Ga vacancy-H complex in the near-interface region of Al2O3 on (0001) GaN, Al2O3/GaN interface 1, gallium-polar (0001) orientation of the GaN, 0.8 Å into the GaN by HSE (remark: one site in one model; this method missed its lab check) => isotropic N-14 hyperfine coupling of the atom with the most spin (charge state -1) 34.4 MHz